Within PBE0-D3(BJ) on r2SCAN+rVV10 geometries, the reaction Ge-Se + HF → Ge-F + H-Se of one molecule with one Ge-Se bond in amorphous GeSe (at one 2.37 Å bond picked as typical, with the attacked Ge bonded to 2 Se and 2 Ge, and the leaving Se to 2 Ge at an angle of 107° to the bond) (remark: a learned potential made the glass) is found to have a calculated supercell bandgap at the Γ point prior to insertion of the molecule of 1.92 eV, a calculated reactant-state energy gap of the cell at the Gamma point (molecule alongside) of 1.97 eV, a calculated HOMO–LUMO gap of the transition-state cell at Γ of 1.89 eV and a calculated Eg (supercell, Γ, product state) of 1.88 eV.
Within PBE0-D3(BJ) on r2SCAN+rVV10 geometries, the reaction La-O + CH3OH → La-OCH3 + H-O of one molecule with one La-O bond in LaAlO3 in non-crystalline form (at one 2.45 Å bond picked for a low transition state, with the attacked La bonded to 7 O, and the leaving O to 1 Al and 2 La at angles of 96° and 122° to the bond) (remark: a learned potential made the glass) is found to have a calculated supercell bandgap at the Γ point prior to insertion of the molecule of 6.00 eV.
Within r2SCAN+rVV10, the reaction Si-OH + CH3OH → Si-OCH3 + H2O of one molecule with one Si-OH bond in amorphous SiO2 with one OH group per six Si atoms (Si36O75H6 model) (at one 1.61 Å bond picked for a low transition state, with the attacked Si bonded to 4 O, and the leaving O to 1 H and 1 Si at an angle of 121° to the bond) (remark: the glass is a bond-switching model; the highest of 2 saddles) is found to have a calculated HOMO–LUMO gap of the transition-state cell at Γ of 5.39 eV.
Within PBE0-D3(BJ) on r2SCAN+rVV10 geometries, the reaction Si-CH3 + HBr → Si-Br + CH4 of one molecule with one Si-CH3 bond in non-crystalline SiC hydrogenated to 42 at.% H (cell formula Si40C44H60) (at one 1.87 Å bond picked for a low transition state, with the attacked Si bonded to 1 H and 3 C, and the leaving C to 3 H and 1 Si at angles of 107°, 112° and 114° to the bond) (remark: the glass is a bond-switching model) is found to have a calculated supercell bandgap at the Γ point prior to insertion of the molecule of 4.32 eV, a calculated reactant-state energy gap of the cell at the Gamma point (molecule alongside) of 4.33 eV and a calculated Eg (supercell, Γ, product state) of 4.29 eV.
The reaction Si-H + HBr → Si-Br + H2 of one molecule with one Si-H bond in hydrogenated amorphous silicon, with 10% H (modelled as H12Si108) (at one 1.5 Å bond picked as typical, with the attacked Si bonded to 2 H and 2 Si, and the leaving H to 1 Si) was studied in PBE0-D3(BJ) on r2SCAN+rVV10 geometries (remark: a learned potential made the glass; the molecule splits at another bond first), where its calculated Eg (supercell, Γ, product state) equals 2.25 eV.
The reaction Zr-O + HBr → Zr-Br + H-O of one molecule with one Zr-O bond in ZrO2 in non-crystalline form (at one 2.05 Å bond picked as typical, with the attacked Zr bonded to 7 O, and the leaving O to 3 Zr at angles of 98° and 140° to the bond) was studied in PBE0-D3(BJ) on r2SCAN+rVV10 geometries (remark: a learned potential made the glass; the molecule falls apart with no barrier; the attacked bond doesn't fully break), where its calculated Eg (supercell, Γ, product state) equals 5.44 eV.
The reaction Ge-Se + NH3 → Ge-NH2 + H-Se of one molecule with one Ge-Se bond in amorphous GeSe2 (at one 2.37 Å bond picked for a low transition state, with the attacked Ge bonded to 4 Se, and the leaving Se to 2 Ge at an angle of 101° to the bond) was studied in PBE0-D3(BJ) on r2SCAN+rVV10 geometries (remark: a learned potential made the glass), where its calculated supercell bandgap at the Γ point prior to insertion of the molecule equals 2.39 eV, its calculated reactant-state energy gap of the cell at the Gamma point (molecule alongside) equals 2.38 eV and its calculated Eg (supercell, Γ, product state) equals 2.34 eV.
The reaction La-O + HBr → La-Br + H-O of one molecule with one La-O bond in La2Si2O7 in non-crystalline form (at one 2.4 Å bond picked for a low transition state, with the attacked La bonded to 9 O, and the leaving O to 1 Si and 2 La at angles of 103° and 134° to the bond) was studied in PBE0-D3(BJ) on r2SCAN+rVV10 geometries (remark: a learned potential made the glass; the molecule falls apart with no barrier; the attacked bond doesn't fully break), where its calculated Eg (supercell, Γ, product state) equals 6.69 eV.